| compound | symmetry | system | theory | remark | local magnetic moment of the Mn defect atom along the cell's [μB] |
|---|---|---|---|---|---|
| cobalt monosilicide | P2_13, no. 198 | manganese-for-cobalt substitution | RPBE | it's magnetic in only some functionals | 0.00 |